Calculated properties

HSE06 predicts that the (100) surface of PtAu (Cmmm) (9.7 Å film) has a work function Φ of 5.0 eV.